Relaxed structures from a DFT study of the reaction O-SiMe2(OMe)* + H2O → O-SiMe2(OH)* + MeOH (co-reactant's ligand exchange; following O-H* + SiMe2(OMe)2 → O-SiMe2(OMe)* + MeOH; the grafted Si is bonded to one O of the surface) on α-cristobalite SiO2(101) with 4.9 single silanols per nm²

They can include metastable forms, forms that only their symmetry keeps from distorting, and reference structures, such as a clean host or a free molecule. Many lattices were held, and may come from another functional. Learned potentials proposed many of the starting structures, and made any amorphous part.

A slab (3 C, 24 H, 65 O and 33 Si atoms), relaxed in r2SCAN+rVV10 with the first 40 atoms held:
125
Lattice="12.8567 0 0 -2.0524 12.6918 0 0 0 25" pbc="T T F"
H 7.08 2.814 6
H 3.353 5.987 6
H -0.375 9.16 6
H 8.755 12.333 6
H 1.73 0.184 6.474
H 10.859 3.357 6.474
H 7.132 6.53 6.474
H 3.405 9.703 6.474
O 5.86 1.102 7.332
O 2.133 4.275 7.332
O 11.262 7.448 7.332
O 7.535 10.621 7.332
Si 6.589 2.542 7.355
Si 2.862 5.715 7.355
Si -0.866 8.888 7.355
Si 8.264 12.061 7.355
Si 2.254 0.295 7.843
O 9.267 0.518 7.774
Si 11.383 3.467 7.843
O 5.539 3.691 7.774
Si 7.656 6.64 7.843
O 1.812 6.864 7.774
Si 3.929 9.813 7.843
O 10.941 10.037 7.774
O 0 2.816 7.898
O 9.129 5.989 7.898
O 5.402 9.162 7.898
O 1.675 12.335 7.898
Si 5.232 0.017 8.345
O 2.383 1.84 8.29
Si 1.505 3.19 8.345
O 11.512 5.013 8.29
Si 10.634 6.363 8.345
O 7.785 8.186 8.29
Si 6.907 9.536 8.345
O 4.058 11.358 8.29
O 7.806 2.577 8.414
O 4.078 5.75 8.414
O 0.351 8.923 8.414
O 9.481 12.096 8.414
Si 10.777 11.238 8.85
Si 9.109 1.72 8.853
O 10.409 2.679 8.865
Si 5.378 4.892 8.858
O 6.682 5.846 8.866
Si 1.65 8.064 8.852
O 2.953 9.02 8.867
O -0.773 12.189 8.868
O 5.229 0.634 9.845
O 1.522 3.856 9.807
O 10.668 7.009 9.821
O 6.945 10.171 9.824
O 1.449 7.481 10.347
O 10.537 10.666 10.341
O 8.945 1.152 10.357
O 5.187 4.332 10.365
O 0.138 2.134 11.222
Si 0.87 3.581 11.248
O 9.203 5.333 11.211
O 5.472 8.5 11.22
Si 4.602 0.392 11.317
Si 9.988 6.75 11.254
Si 6.264 9.916 11.257
O 1.745 11.675 11.293
O -0.189 4.753 11.594
O 8.964 7.951 11.586
O 5.251 11.128 11.579
O 3.597 1.6 11.699
Si 9.421 1.367 11.893
Si 5.662 4.535 11.904
Si 1.919 7.675 11.885
Si 11.043 10.843 11.867
O -0.35 10.188 12.034
O 7.14 3.931 12.139
O 3.399 7.077 12.12
O 10.901 0.777 12.155
O 9.52 2.934 12.277
O 2.051 3.653 12.341
O 5.778 6.101 12.295
O 2.025 9.234 12.287
O -1.663 12.4 12.275
O 5.783 0.385 12.425
Si 12.46 1.118 12.377
Si 8.686 4.311 12.367
O 11.141 6.761 12.39
Si 4.938 7.477 12.366
O 7.415 9.925 12.394
Si 1.175 10.605 12.368
Si -0.402 5.881 12.739
Si 8.735 9.061 12.746
O 8.369 0.575 12.826
Si 3.334 2.771 12.795
O 0.877 6.869 12.828
O 10.005 10.063 12.838
Si 5.073 12.233 12.756
O 4.629 3.744 12.865
O -0.127 1.818 13.826
O 8.917 5.03 13.817
O 5.128 8.207 13.818
O 1.335 11.248 13.826
H 0.81 1.894 14.085
O 2.851 2.191 14.222
H 9.825 4.984 14.153
O -0.755 5.163 14.159
H 8.691 7.395 14.24
H 6.031 8.196 14.169
O 8.409 8.316 14.158
H 4.872 10.517 14.158
O 4.933 11.481 14.188
H -0.395 4.28 14.307
H 3.281 1.476 14.753
H -1.229 12.305 15.197
H -1.219 10.55 15.372
Si 1.068 11.446 15.426
C -0.752 11.475 15.727
O 3.706 0.262 15.801
H 3.731 12.683 15.805
H 1.623 9.156 16.11
H 3.059 10.181 16.141
H 5.179 1.587 16.318
C 5.003 0.511 16.364
C 1.99 10.152 16.372
H -0.981 11.582 16.79
H 5.024 0.195 17.41
H 1.873 10.278 17.452

A slab (3 C, 24 H, 65 O and 33 Si atoms), relaxed in r2SCAN+rVV10 with the first 40 atoms held:
125
Lattice="12.8567 0 0 -2.0524 12.6918 0 0 0 25" pbc="T T F"
H 7.08 2.814 6
H 3.353 5.987 6
H -0.375 9.16 6
H 8.755 12.333 6
H 1.73 0.184 6.474
H 10.859 3.357 6.474
H 7.132 6.53 6.474
H 3.405 9.703 6.474
O 5.86 1.102 7.332
O 2.133 4.275 7.332
O 11.262 7.448 7.332
O 7.535 10.621 7.332
Si 6.589 2.542 7.355
Si 2.862 5.715 7.355
Si -0.866 8.888 7.355
Si 8.264 12.061 7.355
Si 2.254 0.294 7.843
O 9.266 0.518 7.774
Si 11.383 3.467 7.843
O 5.539 3.691 7.774
Si 7.656 6.64 7.843
O 1.812 6.864 7.774
Si 3.929 9.813 7.843
O 10.942 10.037 7.774
O 0 2.816 7.898
O 9.129 5.989 7.898
O 5.402 9.162 7.898
O 1.675 12.335 7.898
Si 5.232 0.017 8.345
O 2.383 1.84 8.29
Si 1.505 3.19 8.345
O 11.512 5.013 8.29
Si 10.634 6.363 8.345
O 7.785 8.186 8.29
Si 6.907 9.536 8.345
O 4.058 11.358 8.29
O 7.806 2.577 8.414
O 4.078 5.75 8.414
O 0.351 8.923 8.414
O 9.48 12.096 8.414
Si 9.108 1.721 8.849
Si 10.775 11.238 8.85
O 10.409 2.678 8.865
Si 5.377 4.889 8.854
O 6.679 5.847 8.867
Si 1.652 8.069 8.862
O 2.958 9.019 8.865
O -0.773 12.188 8.868
O 5.283 0.641 9.83
O 1.533 3.83 9.825
O 10.661 7.009 9.822
O 6.912 10.162 9.831
O 8.93 1.152 10.349
O 5.181 4.286 10.342
O 10.514 10.674 10.34
O 1.465 7.55 10.386
O 0.071 2.157 11.228
O 9.155 5.364 11.21
O 1.747 11.656 11.203
Si 4.592 0.377 11.26
Si 0.863 3.572 11.265
Si 9.969 6.765 11.252
O 5.455 8.537 11.303
Si 6.251 9.949 11.284
O 3.564 1.589 11.556
O -0.149 4.786 11.6
O 8.963 7.981 11.586
O 5.26 11.183 11.602
Si 9.396 1.395 11.88
Si 5.638 4.502 11.882
Si 1.904 7.744 11.938
Si 11.029 10.864 11.862
O -0.357 10.227 11.997
O 7.12 3.918 12.147
O 10.857 0.77 12.158
O 9.525 2.965 12.237
O 5.728 6.073 12.226
O 3.373 7.136 12.201
O -1.688 12.424 12.262
O 5.72 0.392 12.423
Si 12.411 1.125 12.375
O 2.019 3.568 12.397
Si 8.663 4.324 12.359
O 11.119 6.753 12.39
Si 4.936 7.467 12.413
O 1.991 9.296 12.399
O 7.426 9.971 12.396
Si 1.149 10.68 12.361
Si 3.338 2.684 12.73
Si -0.407 5.903 12.745
Si 8.732 9.09 12.746
O 8.319 0.654 12.824
O 4.599 3.696 12.832
O 10.01 10.079 12.846
Si 5.042 12.291 12.764
O 0.845 6.921 12.852
O -0.198 1.819 13.833
O 8.899 5.022 13.818
O 1.203 11.513 13.752
O 5.191 8.051 13.907
H 3.164 0.93 14.092
O 3.025 1.893 14.122
H 9.812 4.99 14.141
H 6.114 8.216 14.15
H 0.715 1.782 14.157
O -0.755 5.166 14.158
O 8.38 8.346 14.153
O 4.922 11.551 14.182
H -0.416 4.271 14.281
H 8.687 7.437 14.26
H 1.805 11.225 14.489
H 3.322 8.807 15.146
H 5.294 1.068 15.556
H 1.628 9.117 15.61
O 2.832 10.777 15.667
Si 4.308 11.545 15.7
C 2.67 9.358 15.827
C 6.017 0.589 16.224
H 6.932 1.188 16.196
H 5.62 9.587 16.401
C 5.471 10.601 16.781
H 6.449 11.089 16.807
H 2.892 9.072 16.859
H 5.612 0.633 17.238
H 5.103 10.529 17.808

A slab (3 C, 24 H, 65 O and 33 Si atoms), relaxed in r2SCAN+rVV10 with the first 40 atoms held:
125
Lattice="12.8567 0 0 -2.0524 12.6918 0 0 0 25" pbc="T T F"
H 7.08 2.814 6
H 3.353 5.987 6
H -0.375 9.16 6
H 8.755 12.333 6
H 1.73 0.184 6.474
H 10.859 3.357 6.474
H 7.132 6.53 6.474
H 3.405 9.703 6.474
O 5.86 1.102 7.332
O 2.133 4.275 7.332
O 11.262 7.448 7.332
O 7.535 10.621 7.332
Si 6.589 2.542 7.355
Si 2.862 5.715 7.355
Si -0.866 8.888 7.355
Si 8.264 12.061 7.355
Si 2.254 0.295 7.843
O 9.267 0.518 7.774
Si 11.383 3.467 7.843
O 5.539 3.691 7.774
Si 7.656 6.64 7.843
O 1.812 6.864 7.774
Si 3.929 9.813 7.843
O 10.941 10.037 7.774
O 0 2.816 7.898
O 9.129 5.989 7.898
O 5.402 9.162 7.898
O 1.675 12.335 7.898
Si 5.232 0.017 8.345
O 2.383 1.84 8.29
Si 1.505 3.19 8.345
O 11.512 5.013 8.29
Si 10.634 6.363 8.345
O 7.785 8.186 8.29
Si 6.907 9.536 8.345
O 4.058 11.358 8.29
O 7.806 2.577 8.414
O 4.078 5.75 8.414
O 0.351 8.923 8.414
O 9.481 12.096 8.414
Si 9.107 1.722 8.849
O 10.409 2.678 8.864
Si 5.377 4.889 8.853
O 6.679 5.847 8.866
Si 1.653 8.069 8.861
O 2.958 9.02 8.865
Si 10.775 11.238 8.85
O -0.773 12.188 8.868
O 5.281 0.643 9.829
O 1.534 3.83 9.825
O 10.664 7.009 9.821
O 6.909 10.164 9.831
O 8.929 1.153 10.349
O 5.18 4.281 10.338
O 10.517 10.673 10.34
O 1.47 7.547 10.385
O 0.078 2.155 11.23
O 9.16 5.362 11.207
O 1.749 11.659 11.209
Si 4.593 0.381 11.26
Si 0.865 3.573 11.265
Si 9.972 6.764 11.251
O 5.456 8.539 11.304
Si 6.251 9.952 11.286
O 3.561 1.591 11.556
O -0.148 4.785 11.599
O 8.964 7.979 11.585
O 5.26 11.183 11.611
Si 9.399 1.395 11.879
Si 5.641 4.498 11.877
Si 1.91 7.742 11.937
Si 11.033 10.861 11.862
O -0.352 10.226 11.997
O 7.123 3.914 12.139
O 10.86 0.768 12.152
O 9.53 2.965 12.239
O 5.734 6.07 12.215
O 3.379 7.134 12.204
O -1.685 12.422 12.263
O 5.724 0.402 12.418
Si 12.414 1.122 12.375
O 2.023 3.574 12.397
Si 8.665 4.323 12.355
O 11.123 6.754 12.389
Si 4.943 7.463 12.411
O 1.998 9.295 12.393
O 7.431 9.973 12.393
Si 1.154 10.678 12.363
Si 3.339 2.687 12.73
Si -0.403 5.904 12.744
Si 8.735 9.088 12.744
O 8.323 0.655 12.825
O 4.603 3.696 12.83
O 0.849 6.922 12.849
O 10.014 10.074 12.846
Si 5.041 12.297 12.768
O -0.2 1.816 13.833
O 8.894 5.024 13.814
O 1.213 11.502 13.758
O 5.21 8.041 13.906
H 3.17 0.935 14.095
O 3.024 1.896 14.122
H 9.804 4.987 14.145
H 6.136 8.197 14.145
H 0.712 1.779 14.16
O -0.75 5.168 14.158
O 8.38 8.343 14.151
O 4.911 11.568 14.189
H -0.413 4.272 14.28
H 8.688 7.434 14.257
H 1.805 11.196 14.496
H 3.431 8.778 15.179
H 1.704 9.028 15.547
H 5.19 1.03 15.575
O 2.841 10.732 15.665
Si 4.292 11.546 15.704
C 2.723 9.307 15.821
C 5.944 0.578 16.229
H 6.835 1.212 16.184
H 5.672 9.636 16.402
C 5.482 10.642 16.787
H 6.441 11.167 16.818
H 2.895 9.035 16.866
H 5.557 0.607 17.251
H 5.115 10.55 17.813

A slab (3 C, 26 H, 66 O and 33 Si atoms), relaxed in r2SCAN+rVV10 with the first 40 atoms held:
128
Lattice="12.8567 0 0 -2.0524 12.6918 0 0 0 25" pbc="T T F"
H 7.08 2.814 6
H 3.353 5.987 6
H -0.375 9.16 6
H 8.755 12.333 6
H 1.73 0.184 6.474
H 10.859 3.357 6.474
H 7.132 6.53 6.474
H 3.405 9.703 6.474
O 5.86 1.102 7.332
O 2.133 4.275 7.332
O 11.262 7.448 7.332
O 7.535 10.621 7.332
Si 6.589 2.542 7.355
Si 2.862 5.715 7.355
Si -0.866 8.888 7.355
Si 8.264 12.061 7.355
Si 2.254 0.295 7.843
O 9.267 0.518 7.774
Si 11.383 3.467 7.843
O 5.539 3.691 7.774
Si 7.656 6.64 7.843
O 1.812 6.864 7.774
Si 3.929 9.813 7.843
O 10.941 10.037 7.774
O 0 2.816 7.898
O 9.129 5.989 7.898
O 5.402 9.162 7.898
O 1.675 12.335 7.898
Si 5.232 0.017 8.345
O 2.383 1.84 8.29
Si 1.505 3.19 8.345
O 11.512 5.013 8.29
Si 10.634 6.363 8.345
O 7.785 8.186 8.29
Si 6.907 9.536 8.345
O 4.058 11.358 8.29
O 7.806 2.577 8.414
O 4.078 5.75 8.414
O 0.351 8.923 8.414
O 9.481 12.096 8.414
Si 1.641 8.064 8.843
Si 9.109 1.722 8.851
O 10.409 2.679 8.864
Si 5.379 4.892 8.855
O 6.679 5.852 8.866
O 2.955 9.009 8.871
Si 10.786 11.238 8.855
O -0.772 12.198 8.865
O 5.247 0.634 9.832
O 1.559 3.843 9.817
O 10.655 7.024 9.818
O 6.908 10.14 9.846
O 1.333 7.475 10.313
O 8.943 1.154 10.352
O 5.207 4.316 10.356
O 10.633 10.667 10.362
O 0.153 2.118 11.194
O 9.212 5.353 11.216
Si 4.639 0.384 11.303
Si 0.9 3.553 11.253
Si 10.015 6.757 11.268
Si 6.282 9.945 11.322
O 1.854 11.632 11.348
O 5.469 8.543 11.373
O 3.584 1.568 11.631
O -0.16 4.722 11.593
O 9.003 7.951 11.666
O 5.306 11.18 11.671
O 3.387 6.932 11.819
Si 1.918 7.599 11.81
Si 9.457 1.387 11.872
Si 5.688 4.514 11.892
Si -1.708 10.863 11.89
O 10.926 0.759 12.103
O 7.17 3.921 12.132
O -0.24 10.241 12.133
O 9.582 2.957 12.236
O 5.781 6.08 12.293
Si 4.847 7.395 12.333
O 2.111 9.14 12.257
O -1.603 12.426 12.287
O 5.831 0.497 12.384
Si 12.474 1.114 12.355
O 2.053 3.583 12.387
Si 8.715 4.312 12.361
O 11.193 6.747 12.378
O 7.481 9.959 12.415
Si 1.321 10.547 12.438
Si -0.37 5.846 12.739
O 8.42 0.64 12.848
Si 3.371 2.717 12.754
O 4.649 3.706 12.834
O 0.929 6.811 12.825
Si 8.809 9.111 12.777
O 10.087 10.093 12.84
Si 5.094 12.337 12.799
O -0.166 1.844 13.801
O 8.941 5.009 13.821
O 4.77 7.902 13.871
O 1.586 11.101 13.936
H 0.734 1.788 14.156
O 3.014 2.03 14.19
H 9.85 4.967 14.156
O -0.736 5.118 14.151
H 4.215 8.696 14.161
O 4.824 11.698 14.226
H -0.43 4.208 14.26
H 8.718 7.509 14.34
O 8.541 8.454 14.253
H 3.482 1.22 14.422
H 2.385 10.746 14.387
H 7.642 11.339 14.894
H 5.741 8.477 15.022
O 3.81 9.813 15.235
H 7.088 9.186 15.413
O 6.138 9.155 15.639
Si 5.237 10.888 15.617
H 2.526 8.294 15.746
C 7.008 11.578 15.756
H 6.956 12.67 15.808
C 3.208 8.993 16.238
H 7.522 11.232 16.661
H 3.954 8.415 16.795
H 2.634 9.599 16.944
H 3.434 11.772 17.097
C 4.498 11.541 17.208
H 5.022 12.445 17.524
H 4.59 10.816 18.024

A slab (3 C, 26 H, 66 O and 33 Si atoms), relaxed in r2SCAN+rVV10 with the first 40 atoms held:
128
Lattice="12.8567 0 0 -2.0524 12.6918 0 0 0 25" pbc="T T F"
H 7.08 2.814 6
H 3.353 5.987 6
H -0.375 9.16 6
H 8.755 12.333 6
H 1.73 0.184 6.474
H 10.859 3.357 6.474
H 7.132 6.53 6.474
H 3.405 9.703 6.474
O 5.86 1.102 7.332
O 2.133 4.275 7.332
O 11.262 7.448 7.332
O 7.535 10.621 7.332
Si 6.589 2.542 7.355
Si 2.862 5.715 7.355
Si -0.866 8.888 7.355
Si 8.264 12.061 7.355
Si 2.254 0.295 7.843
O 9.267 0.518 7.774
Si 11.383 3.467 7.843
O 5.539 3.691 7.774
Si 7.656 6.64 7.843
O 1.812 6.864 7.774
Si 3.929 9.813 7.843
O 10.941 10.037 7.774
O 0 2.816 7.898
O 9.129 5.989 7.898
O 5.402 9.162 7.898
O 1.675 12.335 7.898
Si 5.232 0.017 8.345
O 2.383 1.84 8.29
Si 1.505 3.19 8.345
O 11.512 5.013 8.29
Si 10.634 6.363 8.345
O 7.785 8.186 8.29
Si 6.907 9.536 8.345
O 4.058 11.358 8.29
O 7.806 2.577 8.414
O 4.078 5.75 8.414
O 0.351 8.923 8.414
O 9.481 12.096 8.414
Si 9.11 1.723 8.848
Si 1.642 8.064 8.846
Si 10.78 11.239 8.848
O 10.41 2.68 8.864
Si 5.378 4.893 8.861
O 6.682 5.848 8.865
O 2.955 9.01 8.87
O -0.772 12.191 8.866
O 5.289 0.62 9.844
O 1.55 3.833 9.822
O 10.672 7.017 9.819
O 6.909 10.124 9.85
O 8.95 1.157 10.35
O 1.356 7.477 10.321
O 10.558 10.671 10.344
O 5.197 4.343 10.372
O 0.136 2.113 11.206
O 9.206 5.343 11.199
Si 4.647 0.349 11.299
Si 0.899 3.541 11.261
Si 10.014 6.743 11.258
Si 6.302 9.919 11.331
O 1.809 11.628 11.264
O 5.517 8.51 11.426
O 3.619 1.557 11.617
O -0.151 4.717 11.614
O 9.003 7.945 11.629
O 5.317 11.151 11.667
Si 1.914 7.627 11.828
Si 9.445 1.393 11.873
Si 5.666 4.525 11.916
O 3.381 6.964 11.889
Si -1.738 10.851 11.852
O -0.278 10.197 11.987
O 10.909 0.759 12.132
O 7.154 3.931 12.134
O 9.566 2.961 12.248
O 2.07 9.172 12.267
O -1.618 12.407 12.269
Si 12.466 1.1 12.364
O 2.059 3.553 12.388
Si 8.699 4.318 12.355
O 5.747 6.075 12.366
O 11.175 6.727 12.384
Si 4.839 7.417 12.42
O 7.516 9.966 12.408
Si 1.253 10.57 12.366
O 5.787 0.365 12.451
Si -0.372 5.85 12.748
O 8.383 0.653 12.827
Si 3.376 2.683 12.754
O 4.642 3.684 12.849
O 0.909 6.836 12.827
Si 8.828 9.09 12.754
O 10.1 10.074 12.842
Si 5.11 12.282 12.813
O -0.157 1.806 13.818
O 8.923 5.035 13.808
O 1.418 11.22 13.833
O 4.643 7.993 13.915
H 9.832 5.008 14.142
H 0.753 1.762 14.151
O 3.012 1.958 14.169
O -0.717 5.14 14.174
O 8.583 8.405 14.22
H 3.389 1.081 14.319
H -0.409 4.232 14.289
H 8.628 7.44 14.268
O 5.027 11.608 14.269
H 5.328 8.519 14.413
H 1.885 10.621 14.482
H 8.148 11.835 14.506
H 3.273 8.96 14.739
H 7.167 9.184 15.045
H 1.139 7.999 15.18
O 2.661 9.434 15.335
O 6.273 9.482 15.301
Si 6.002 11.109 15.505
C 7.63 11.994 15.457
H 9.55 0.382 15.574
C 1.79 8.466 15.927
H 8.285 11.646 16.262
H 2.367 7.688 16.435
H 1.175 8.989 16.66
H 4.127 10.742 17.02
C 5.049 11.33 17.066
H 4.778 12.378 17.217
H 5.628 10.997 17.931

A slab (3 C, 26 H, 66 O and 33 Si atoms), relaxed in r2SCAN+rVV10 with the first 40 atoms held:
128
Lattice="12.8567 0 0 -2.0524 12.6918 0 0 0 25" pbc="T T F"
H 7.08 2.814 6
H 3.353 5.987 6
H -0.375 9.16 6
H 8.755 12.333 6
H 1.73 0.184 6.474
H 10.859 3.357 6.474
H 7.132 6.53 6.474
H 3.405 9.703 6.474
O 5.86 1.102 7.332
O 2.133 4.275 7.332
O 11.262 7.448 7.332
O 7.535 10.621 7.332
Si 6.589 2.542 7.355
Si 2.862 5.715 7.355
Si -0.866 8.888 7.355
Si 8.264 12.061 7.355
Si 2.254 0.295 7.843
O 9.267 0.518 7.774
Si 11.383 3.467 7.843
O 5.539 3.691 7.774
Si 7.656 6.64 7.843
O 1.812 6.864 7.774
Si 3.929 9.813 7.843
O 10.941 10.037 7.774
O 0 2.816 7.898
O 9.129 5.989 7.898
O 5.402 9.162 7.898
O 1.675 12.335 7.898
Si 5.232 0.017 8.345
O 2.383 1.84 8.29
Si 1.505 3.19 8.345
O 11.512 5.013 8.29
Si 10.634 6.363 8.345
O 7.785 8.186 8.29
Si 6.907 9.536 8.345
O 4.058 11.358 8.29
O 7.806 2.577 8.414
O 4.078 5.75 8.414
O 0.351 8.923 8.414
O 9.481 12.096 8.414
Si 1.641 8.064 8.844
Si 9.109 1.722 8.851
O 10.409 2.679 8.864
Si 5.379 4.892 8.855
O 6.679 5.851 8.866
O 2.955 9.009 8.871
Si 10.786 11.238 8.855
O -0.773 12.198 8.865
O 5.248 0.633 9.833
O 1.555 3.844 9.816
O 10.658 7.022 9.819
O 6.905 10.141 9.847
O 1.336 7.476 10.314
O 8.943 1.153 10.352
O 5.206 4.315 10.356
O 10.635 10.666 10.361
O 0.152 2.12 11.196
O 9.214 5.351 11.215
Si 4.64 0.384 11.304
Si 0.898 3.555 11.253
Si 10.016 6.755 11.268
Si 6.281 9.941 11.323
O 1.853 11.633 11.348
O 5.469 8.539 11.368
O 3.587 1.57 11.631
O -0.161 4.725 11.595
O 9.005 7.95 11.662
O 5.305 11.173 11.681
O 3.387 6.932 11.826
Si 1.919 7.601 11.812
Si 9.457 1.385 11.872
Si 5.688 4.512 11.892
Si -1.707 10.865 11.889
O 10.926 0.757 12.102
O 7.17 3.92 12.131
O -0.24 10.242 12.134
O 9.582 2.955 12.236
O 5.781 6.078 12.292
Si 4.849 7.394 12.334
O 2.112 9.142 12.257
O -1.602 12.427 12.284
O 5.831 0.493 12.387
Si 12.474 1.114 12.356
O 2.055 3.588 12.382
Si 8.715 4.31 12.36
O 11.191 6.747 12.381
O 7.481 9.951 12.414
Si 1.321 10.548 12.439
Si -0.37 5.849 12.742
O 8.419 0.638 12.846
Si 3.37 2.719 12.752
O 4.65 3.704 12.834
O 0.928 6.815 12.826
Si 8.813 9.109 12.773
O 10.086 10.096 12.838
Si 5.093 12.333 12.807
O -0.167 1.842 13.803
O 8.939 5.009 13.82
O 4.781 7.903 13.872
O 1.584 11.103 13.938
H 0.734 1.786 14.158
O 3.001 2.035 14.186
H 9.847 4.968 14.157
O -0.729 5.124 14.156
H 4.229 8.697 14.171
O 4.825 11.702 14.239
H -0.423 4.213 14.265
H 8.713 7.499 14.329
O 8.556 8.449 14.251
H 3.476 1.234 14.432
H 2.383 10.755 14.391
H 7.656 11.353 14.795
H 5.764 8.47 15.016
O 3.842 9.809 15.254
H 7.124 9.17 15.38
O 6.177 9.148 15.623
Si 5.284 10.875 15.61
C 7.056 11.575 15.685
H 2.584 8.273 15.786
H 6.999 12.666 15.752
C 3.263 8.983 16.266
H 7.611 11.224 16.564
H 4.023 8.416 16.816
H 2.692 9.584 16.979
H 3.548 11.653 17.246
C 4.627 11.486 17.252
H 5.124 12.42 17.526
H 4.84 10.766 18.05

A slab (3 C, 26 H, 66 O and 33 Si atoms), relaxed in r2SCAN+rVV10 with the first 40 atoms held:
128
Lattice="12.8567 0 0 -2.0524 12.6918 0 0 0 25" pbc="T T F"
H 7.08 2.814 6
H 3.353 5.987 6
H -0.375 9.16 6
H 8.755 12.333 6
H 1.73 0.184 6.474
H 10.859 3.357 6.474
H 7.132 6.53 6.474
H 3.405 9.703 6.474
O 5.86 1.102 7.332
O 2.133 4.275 7.332
O 11.262 7.448 7.332
O 7.535 10.621 7.332
Si 6.589 2.542 7.355
Si 2.862 5.715 7.355
Si -0.866 8.888 7.355
Si 8.264 12.061 7.355
Si 2.254 0.295 7.843
O 9.267 0.518 7.774
Si 11.383 3.467 7.843
O 5.539 3.691 7.774
Si 7.656 6.64 7.843
O 1.812 6.864 7.774
Si 3.929 9.813 7.843
O 10.941 10.037 7.774
O 0 2.816 7.898
O 9.129 5.989 7.898
O 5.402 9.162 7.898
O 1.675 12.335 7.898
Si 5.232 0.017 8.345
O 2.383 1.84 8.29
Si 1.505 3.19 8.345
O 11.512 5.013 8.29
Si 10.634 6.363 8.345
O 7.785 8.186 8.29
Si 6.907 9.536 8.345
O 4.058 11.358 8.29
O 7.806 2.577 8.414
O 4.078 5.75 8.414
O 0.351 8.923 8.414
O 9.481 12.096 8.414
Si 9.109 1.723 8.848
Si 1.643 8.064 8.847
O 10.41 2.677 8.863
Si 5.378 4.892 8.856
O 6.68 5.848 8.865
O 2.953 9.013 8.869
Si 10.78 11.238 8.853
O -0.772 12.192 8.865
O 5.264 0.625 9.838
O 1.555 3.84 9.818
O 10.677 7.019 9.815
O 6.91 10.14 9.848
O 8.936 1.156 10.349
O 1.374 7.482 10.328
O 5.191 4.322 10.357
O 10.58 10.67 10.352
O 0.167 2.106 11.199
O 9.214 5.338 11.185
Si 4.633 0.366 11.297
Si 0.904 3.547 11.258
Si 10.011 6.746 11.253
O 5.46 8.52 11.333
Si 6.295 9.91 11.325
O 1.812 11.632 11.306
O 3.598 1.563 11.625
O -0.155 4.714 11.607
O 8.996 7.945 11.611
O 5.312 11.143 11.693
Si 1.916 7.618 11.842
Si 9.454 1.392 11.867
Si 5.684 4.511 11.892
O 3.386 6.965 11.932
Si 11.098 10.844 11.877
O -0.286 10.206 12.049
O 10.92 0.762 12.095
O 7.166 3.908 12.102
O 9.578 2.958 12.24
Si 8.706 4.314 12.341
O 5.781 6.072 12.302
O 2.078 9.166 12.289
O -1.622 12.404 12.288
O 5.803 0.422 12.411
Si 12.472 1.102 12.354
O 2.065 3.58 12.385
O 11.176 6.726 12.375
Si 4.88 7.41 12.364
O 7.476 9.9 12.429
Si 1.252 10.557 12.389
Si -0.38 5.844 12.747
O 8.407 0.642 12.835
Si 3.378 2.707 12.751
O 4.656 3.692 12.839
O 0.905 6.828 12.831
Si 8.807 9.049 12.786
O 10.061 10.071 12.843
Si 5.106 12.313 12.793
O -0.171 1.832 13.801
O 8.898 5.035 13.791
O 4.947 7.955 13.889
O 1.446 11.176 13.881
H 0.731 1.786 14.152
O 3.018 1.997 14.177
H 9.795 5.029 14.154
O -0.721 5.123 14.167
H 8.539 7.353 14.199
O 8.641 8.314 14.224
H 4.381 8.693 14.193
H 3.404 1.128 14.334
H -0.452 4.2 14.258
O 4.941 11.691 14.257
H 2.093 10.691 14.429
O 3.517 9.83 15.294
H 5.944 7.294 15.363
Si 4.573 11.075 15.706
H 2.285 8.274 15.824
H 6.702 9.884 15.768
O 6.374 7.092 16.209
H 7.183 7.612 16.181
C 3.043 8.903 16.293
H 2.701 12.585 16.259
C 6.099 10.424 16.504
H 3.866 8.276 16.647
C 3.651 12.311 16.727
H 6.293 0.533 16.847
H 6.699 11.255 16.887
H 2.593 9.44 17.133
H 5.891 9.742 17.333
H 3.433 11.929 17.729
